Sn substituting for Al at the Σ3 (111)[1-10] symmetric tilt grain boundary in CsCl-type RuAl (3.24 solute atoms per nm²) was studied in DFT (r2SCAN), where its shortest Sn-Ru distance equals 2.74 Å, its shortest Sn-Al distance equals 3.19 Å, its Bader charge of the Sn solute equals 0.58 e and its expansion normal to the boundary, relative to the clean one equals 0.15 Å. A Ge–Mg defect pair (Ge_In–Mg_In) in c-diindium trioxide (charge +1, spin 1/2, on the In site with 6 O at a mean 2.18 Å and the In site with 6 O at a mean 2.19 Å, about C1 symmetry, nucleus: Mg with 6 O at 2.09 to 2.28 Å, part of the defect, 2.12 Å from the atom with the most spin) was studied in hybrid DFT (HSE06) (remark: a lower, rearranged state exists), where its quadrupole coupling eQVzz/h of ²⁵Mg equals 5.88 MHz, its field-gradient asymmetry η equals 0.89, its net spin on the atom (in its Voronoi cell) equals -0.008 electrons, its net s spin on the atom (in its PAW sphere) equals -0.002 electrons, its net p spin on the atom (in its PAW sphere) equals -0.001 electrons and its net d spin on the atom (in its PAW sphere) equals -0.001 electrons.